Computed values

| Formula | Space group | Theory | Result |
|---|---|---|---|
| Ba2Mg2As2O | C2/m | DFT-r2SCAN | elastic stiffness C46 5.1 GPa |
| B6 Ba2 O12 Pb1 | R-3c | DFT-r2SCAN | elastic stiffness C11 134 GPa; elastic stiffness C12 61.0 GPa; elastic stiffness C13 28.1 GPa; elastic stiffness C33 44.9 GPa; elastic stiffness C44 6.7 GPa; elastic stiffness C14 4.4 GPa |
| C3H10CdCl2O2S | Pna21 | r2SCAN+rVV10 | elastic stiffness C11 23.2 GPa; elastic stiffness C12 11.5 GPa; elastic stiffness C13 7.5 GPa; elastic stiffness C22 18.6 GPa; elastic stiffness C23 8.9 GPa; elastic stiffness C33 34.4 GPa |
| Ba16 N19 Nb5 | P-1 | DFT-r2SCAN | elastic stiffness C24 -5.3 GPa; elastic stiffness C25 2.1 GPa; elastic stiffness C26 1.9 GPa; elastic stiffness C34 8.8 GPa; elastic stiffness C35 -6.5 GPa; elastic stiffness C36 1.8 GPa |
| Hf3 In3 Pd2 | P-62m | DFT-r2SCAN | elastic stiffness C11 189 GPa; elastic stiffness C12 97.0 GPa; elastic stiffness C13 104 GPa; elastic stiffness C33 148 GPa; elastic stiffness C44 73.7 GPa |
| C6H12N2O8S3Zn | P21 | r2SCAN+rVV10 | elastic stiffness C11 37.8 GPa; elastic stiffness C12 13.1 GPa; elastic stiffness C13 15.5 GPa; elastic stiffness C22 31.8 GPa; elastic stiffness C23 14.6 GPa; elastic stiffness C33 58.9 GPa |
| Sc2Fe3Al | P63/mmc | DFT-r2SCAN | elastic stiffness C11 212 GPa; elastic stiffness C12 58.4 GPa; elastic stiffness C13 55.4 GPa; elastic stiffness C33 171 GPa; elastic stiffness C44 60.1 GPa |
| Ca1 In7 Pd2 | I4/mmm | DFT-r2SCAN | elastic stiffness C11 114 GPa; elastic stiffness C12 31.6 GPa; elastic stiffness C13 47.4 GPa; elastic stiffness C33 105 GPa; elastic stiffness C44 27.3 GPa; elastic stiffness C66 29.2 GPa |
| Mg1 O8 V4 | Cm | r2SCAN+U | elastic stiffness C46 0.4 GPa |
| C10H15Br2N3Zn | P-1 | r2SCAN+rVV10 | elastic stiffness C11 24.8 GPa; elastic stiffness C12 6.4 GPa; elastic stiffness C13 6.9 GPa; elastic stiffness C22 15.1 GPa; elastic stiffness C23 7.5 GPa; elastic stiffness C33 18.0 GPa |
| C1 La2 N2 O2 | P-3m1 | DFT-r2SCAN | elastic stiffness C11 159 GPa; elastic stiffness C12 74.8 GPa; elastic stiffness C13 75.7 GPa; elastic stiffness C33 174 GPa; elastic stiffness C44 5.1 GPa; elastic stiffness C14 -1.8 GPa |
| ZrTiRh4Zn2 | P4/mmm | DFT-r2SCAN | elastic stiffness C11 316 GPa; elastic stiffness C12 125 GPa; elastic stiffness C13 162 GPa; elastic stiffness C33 279 GPa; elastic stiffness C44 97.9 GPa; elastic stiffness C66 72.2 GPa |
| Mn1 Na2 Rh2 S6 | C2/m | DFT-r2SCAN | elastic stiffness C11 144 GPa; elastic stiffness C12 43.1 GPa; elastic stiffness C13 27.1 GPa; elastic stiffness C22 135 GPa; elastic stiffness C23 27.4 GPa; elastic stiffness C33 60.3 GPa |
| F1 Pt1 Te2 | C2/m | r2SCAN+rVV10 | elastic stiffness C11 44.3 GPa; elastic stiffness C12 31.1 GPa; elastic stiffness C13 12.9 GPa; elastic stiffness C22 148 GPa; elastic stiffness C23 30.7 GPa; elastic stiffness C33 84.5 GPa |
| C8H20AlNO | P-1 | r2SCAN+rVV10 | elastic stiffness C44 6.4 GPa; elastic stiffness C55 5.8 GPa; elastic stiffness C66 4.9 GPa; elastic stiffness C14 1.6 GPa; elastic stiffness C15 2.3 GPa; elastic stiffness C16 0.8 GPa |
| Ca1 In1 Pt1 Sn1 | Cmc21 | DFT-r2SCAN | elastic stiffness C11 138 GPa; elastic stiffness C12 45.6 GPa; elastic stiffness C13 77.9 GPa; elastic stiffness C22 121 GPa; elastic stiffness C23 42.8 GPa; elastic stiffness C33 106 GPa |